We ran B2GP-PLYP-D3(BJ)//ωB97X-D3(BJ) on gaseous InMe(SiH3) (name: methyl(silyl)indium) (remark: not checked against measurements) and found that its IE_v is 6.77 eV, its adiabatic ionisation energy is 5.84 eV, its vertical first electron affinity is 1.00 eV, its adiabatic electron affinity (AEA) is 1.59 eV and its negative-ion vertical detachment energy is 1.95 eV.

When the gas-phase dissociative electron attachment e⁻ + Hf(OMe)4(CO) → Hf(OMe)3(CO) + OCH3⁻ is calculated with ωB97M-V//ωB97X-D3(BJ) (remark: not checked against measurements), the thermodynamic threshold energy at 0 K is 3.05 eV.

We ran HSE06 on r2SCAN geometries on a Zn atom (bonded to 4 O at 1.88 to 1.99 Å) in amorphous mixed oxide of indium, gallium and zinc in the atomic proportions 4:2:3 (pristine structure from quench run 4) (remark: such values missed their lab check; a learned potential made the glass) and found that its C_Q (e²qQ/h) of ⁶⁷Zn is -24.5 MHz.

We ran r2SCAN on HSE06 geometries on an O vacancy paired with an O vacancy (VO–VO) in ordered Hf$_{0.5}$Zr$_{0.5}$O$_{2}$ in Pc, monoclinic (polar orthorhombic phase, Hf and Zr in alternate (001) planes, charge +1, spin 1/2, on the O site with 1 Hf and 2 Zr at a mean 2.11 Å and the O site with 2 Hf and 2 Zr at a mean 2.19 Å, about C1 symmetry, nucleus: O with 2 Zr at 2.11 to 2.24 Å and 2 Hf at 2.20 to 2.24 Å, 4.54 Å from the atom with the most spin) and found that its ¹⁷O quadrupole coupling constant is -0.74 MHz and its N↑ − N↓ in the atom's Voronoi cell is 0.053 electrons.

We ran r2SCAN ΔSCF on r2SCAN+rVV10 geometries on an O atom (in C5H13O2Si; bonded to C and Si; accepting an H bond from O; one of 2 alike) of the adsorbed product of the step O-H* + Si(nPr)(OMe)3 → O-Si(nPr)(OMe)2* + MeOH on (101) face of alpha-cristobalite SiO$_{2}$ carrying 4.9 hydroxyls per square nanometre as single silanols (surface coverage 0.61 nm⁻²) (remark: not checked against measurements; the product may have lower forms) and found that its core-level O 1s binding-energy shift (relative to O bonded to C and Si in gaseous Si(nPr)(OMe)3) is 0.49 eV, its initial-state part of the O 1s shift (relative to O bonded to C and Si in gaseous Si(nPr)(OMe)3) is 1.28 eV and its final-state (screening) part of the O 1s shift (relative to O bonded to C and Si in gaseous Si(nPr)(OMe)3) is -0.79 eV.

When the reaction N-H* + HfCp(OMe)3 → N-Hf(C5H5)(OMe)2* + MeOH (HfCp(OMe)3 = (cyclopentadienyl)trimethoxohafnium) at a full inhibitor layer of acetylacetone (enol) (bound by Hacac + NH2* → C5H7O2* + NH3; 3.4 per nm²), less one molecule per cell, on a-Si$_{3}$N$_{4}$ with an areal density of 4.3 per nm² for NH$_{2}$ and 4.3 per nm² for NH (in-plane cell area 1.16 nm², pressure of the gas 10 Pa) is calculated with transition-state theory on rev-vdW-DF2//r2SCAN+rVV10 (remark: not checked against measurements; its edge-sharing tetrahedra may be unusually reactive; one patch of a glass that a learned potential made; the slab has a lower form; with estimated vibrations), the Arrhenius parameter E$_{a}$ for the rate constant from the adsorbed state at 250 °C is 1.84 eV, the base-10 logarithm of the unimolecular rate constant from the adsorbed state in s⁻¹ at 250 °C is -4.6, the log10 of the rate constant of the reverse reaction in s⁻¹ at 250 °C is 8.8 and the log10 of the reaction probability at 250 °C is -21.4.

We ran r²SCAN on a Ga atom (bonded to 5 O; 2.41 Å from the defect) at interstitial H (charge +1; as a hydroxyl; nearest metals Ga at 2.4 Å, In at 2.5 Å, In at 2.7 Å, In at 2.9 Å and In at 3.0 Å) in InGaZnO$_{4}$ in the amorphous phase (remark: such values missed their lab check; a learned potential made the glass) and found that its ⁷¹Ga quadrupole coupling constant (C_Q) is 15.0 MHz and its asymmetry parameter of the nuclear quadrupole interaction is 0.58.

We ran HSE06 on r2SCAN geometries on an O atom (bonded to 1 In and 2 Ga; 2.44 Å from the defect) at interstitial H (charge -1; as a hydroxyl; nearest metals Ga at 2.4 Å, Zn at 2.6 Å, In at 2.9 Å, Zn at 3.0 Å and Zn at 3.0 Å) in amorphous In-Ga-Zn oxide (In:Ga:Zn = 1:3:2) (remark: such values missed their lab check; a learned potential made the glass; metals trap two of the electrons, and in HSE06 such forms are almost never as stable as charge +1; includes a lasting rearrangement of the glass) and found that its C_Q(¹⁷O) is 4.52 MHz.

When interstitial O atom in a symmetric Pt(111)/amorphous ZrO$_{2}$/Pt(111) structure (in the electrode, 3.7 Å from interface 1, 9.9×10¹³ cm⁻²) is calculated with r²SCAN (remark: one site in one model), the d(O–Pt), shortest bond of the O atom is 1.99 Å and the net Bader charge of the O atom is -0.82 e.

We ran PBE0-D3(BJ) on r2SCAN+rVV10 geometries on the reaction Si-C + HF → Si-F + H-C of one molecule with one Si-C bond in amorphous SiOCN with 11% H (modelled as Si40O40N18C10H14) (at one 1.84 Å bond picked for a low transition state, with the attacked Si bonded to 2 O, 1 N and 1 C, and the leaving C to 4 Si at angles of 96°, 103° and 119° to the bond) (remark: the glass is a bond-switching model; the highest of 2 saddles; the H passes by way of another atom; a higher saddle may lie on the way) and found that its calculated E$_{g}$(Γ) at the transition state is 4.95 eV.

We ran r2SCAN + harmonic transition-state theory on a regular Si-O bond near the interface of SiO2 on the polar faces of GaN (1.3 Å into the amorphous SiO2 from interface 1, the Ga face, (0001), of GaN against SiO2, total charge 0, reaction: Si-O + HF → Si-F + H-O) (remark: one path at one site in one model; only H's modes are counted, with one too many at the saddle; no tunnelling; not checked against measurements) and found that its forward H/D kinetic isotope effect at 125 °C is 1.3, its forward H/D kinetic isotope effect at 400 °C is 1.1, its hydrogen-to-deuterium isotope effect on the backward reaction rate at 125 °C is 2.2 and its hydrogen-to-deuterium isotope effect on the backward reaction rate at 400 °C is 1.6.

When V_O near the a-Al$_{2}$O$_{3}$/a-InGa$_{3}$Zn$_{2}$O$_{8}$ interface (6.7 Å into the amorphous InGa3Zn2O8 from interface 2, total charge +1, reaction: H in the O vacancy → the vacancy + H on a nearby anion) is calculated with r2SCAN + transition-state theory with a kT/h prefactor (remark: one path at one site in one model; an end point may not be fully relaxed; more than one step, with one saddle converged; not checked against measurements), the log10 k$_{f}$ (k$_{f}$ in s⁻¹, ZPE-corrected) at 125 °C is -2.2 and the log10 k$_{f}$ (k$_{f}$ in s⁻¹, ZPE-corrected) at 400 °C is 4.2.